Calculated properties

| Crystal | Functional | Hirshfeld charge q_Ni in reactant 1 [e] | d(O–H) of the reacting bond in the second reactant [Å] | O–H Mayer bond order in the second reactant (reacting bond) | Hirshfeld partial charge on the O atom of the second reactant [e] |
|---|---|---|---|---|---|
| homogeneous gas reaction in which NiCl2 oxidatively adds CH3OH to afford NiH(CH3O)Cl2 | ωB97X-D3(BJ) | 0.41 | 0.96 | 0.98 | -0.26 |